Computed values

At the r2SCAN meta-GGA level, Si solute at the Σ3 (112)[1-10] STGB in fcc Rh (one Rh atom replaced by solute per 0.71 nm² of GB, 0.5 Å from the boundary plane) (remark: this method missed its lab check) shows an impurity segregation energy with respect to the substitutional position in bulk Rh (negative = attractive) of -0.23 eV.